Simulation summary

[HSE06] Si dangling bond (backed by three N) near the interface of SiO2 on Si3N4, 2.0 Å into the amorphous Si3N4 from interface 1 (remark: one site in one model; this method missed its lab check): transition level above valence band of amorphous Si3N4 (+1/0) = 1.11 eV, transition level below conduction band of amorphous Si3N4 (+1/0) = 3.34 eV, transition level above valence band of amorphous SiO2 (+1/0) = 3.53 eV, transition level below conduction band of amorphous SiO2 (+1/0) = 3.95 eV, transition level above valence band of amorphous Si3N4 (0/-1) = 2.78 eV, transition level below conduction band of amorphous Si3N4 (0/-1) = 1.66 eV
[HSE06] near-interface nitrogen vacancy in a-Al2O3/a-Si3N4, 0.2 Å into the amorphous Si3N4 from interface 2, at a site bonded to 2 Al + 2 Si (remark: one site in one model; a metastable level; the defect moves or rebonds away from this site; includes a wider rearrangement of the stack; not converged with the cell's size; this method missed its lab check): transition level above valence band of amorphous Si3N4 (+3/+2) = 3.02 eV, transition level below conduction band of amorphous Si3N4 (+3/+2) = 1.43 eV, transition level above valence band of amorphous Al2O3 (+3/+2) = 5.16 eV, transition level below conduction band of amorphous Al2O3 (+3/+2) = 0.28 eV
[HSE06] N vacancy near the interface of Si3N4 on polar Al0.25Ga0.75N surfaces, 0.8 Å into the Al0.25Ga0.75N from interface 2, the N face, (000-1), of Al0.25Ga0.75N against Si3N4, at a site bonded to 3 Ga + 1 Si (remark: one site in one model; a metastable level; this method missed its lab check): transition level above valence band of amorphous Si3N4 (+2/+1) = 0.00 eV, transition level below conduction band of amorphous Si3N4 (+2/+1) = 4.44 eV
[HSE06] near-interface N vacancy in Si3N4/Si(001), 0.2 Å into the amorphous Si3N4 from interface 2, at a site bonded to 3 Si (remark: one site in one model; a nearby site is lower; a lower state of another sort isn't counted; this method missed its lab check): transition level above valence band of amorphous Si3N4 (+1/0) = 2.08 eV, transition level below conduction band of amorphous Si3N4 (+1/0) = 2.37 eV
[HSE06] an N vacancy near the interface of Si3N4 on the polar faces of GaN, 3.3 Å into the GaN from interface 2, the N face, (000-1), of GaN against Si3N4, at a site bonded to 4 Ga (remark: one site in one model; a metastable level; this method missed its lab check): transition level above valence band of amorphous Si3N4 (+2/+1) = 0.37 eV, transition level below conduction band of amorphous Si3N4 (+2/+1) = 4.08 eV